Simulation summary

compound  symmetry  case  method  lattice thermal conductivity within one 100 nm grain (a) [W/(m K)]  lattice thermal conductivity within one 100 nm grain (b) [W/(m K)]  lattice thermal conductivity within one 100 nm grain (c) [W/(m K)]
lithium rhodium sulfide (LiRhS2)  P-3m1  at 600 K  DFT (r2SCAN)  5.3  5.3  0.77